HSE06 ΔSCF on r²SCAN+rVV10 geometries predicts that a Mn atom (in C7H9Mn; bonded to 5 C, and to 2 O of the surface) of the adsorbed product of the step O-H* + Mn(EtCp)2 → O-Mn(EtCp)* + EtCpH on α-cristobalite SiO2 (101) with silanol number α_OH = 4.9 nm⁻² (single silanols) (adsorbate coverage of 0.61 per nm²) (remark: its lab check passed, but had no case like this; its calibration, in a metal, may not carry over; the product may have lower forms; less sure, as electrons probably drifted into a level that the hole pulls down; about the mean of a spin-split line; less sure for a transition metal in a compound) has a BE(Mn 2p3/2) relative to E_vac of the surface prior to adsorption (single-line experimental calibration) of 646.36 eV.